Compound; Symmetry; System; Method; Remark; Result
CaIn2SnN4; Pmn21; -; DD-r2SCANH with spin-orbit coupling; -; calculated energy gap 1.78 eV
cubic TmPt4In; F-43m, no. 216; compare: mixture; BEEF-vdW; -; "energy of formation ΔEf at the BEEF-vdW level -0.762 eV atom⁻¹; BEEF-vdW ensemble standard deviation of the formation energy 0.083 eV atom⁻¹; ensemble spread of the energy of decomposition into competing phases 74 meV atom⁻¹; ensemble fraction with E < E(competing-phase mixture) 6 %"
orthorhombic TlCo3O6(001) surface; Cmcm, no. 63; spin-unpolarized; DFT-r2SCAN; may be polar; surface energy per unit area 0.50 J m⁻²
monoclinic PbAl2O4; Cm, no. 8; -; DFT-r2SCAN; without LO-TO splitting; highest optical phonon frequency at Γ 899 cm-1